Crystal & Space group & System & Method & Remark & Average volume per atom [A^3/atom] \\
\hline
Fe2NiZnC & P4/mmm & - & HSE06 hybrid DFT & doubtful & 11.4 \\
anti-K2NiF4-type OSb$_{2}$Sr$_{4}$ & - & - & r2SCAN meta-GGA & - & 30.8 \\
AuSiSr & Pmma & - & PET-OMAD-S (machine-learned potential) & - & 23.7 \\
BRu & P$\bar{6}$m2 & (11$\bar{2}$0) in-plane biaxial strain of +2.4% & DFT (PBEsol) & - & 10.3 \\
As$_{3}$Be$_{3}$H$_{3}$Mg$_{2}$Zn & R3 & - & HSE06 hybrid DFT & - & 13.4 \\
O$_{8}$PSr$_{3}$V & R3m & at 5 GPa & r2SCAN meta-GGA & - & 12.8 \\
Ba$_{2}$MgO$_{3}$ & P$\bar{3}$m1 & - & HSE06 hybrid DFT & - & 16.8 \\
BaHfMgSe$_{4}$ & P4/nbm & - & r2SCAN meta-GGA & - & 32.5 \\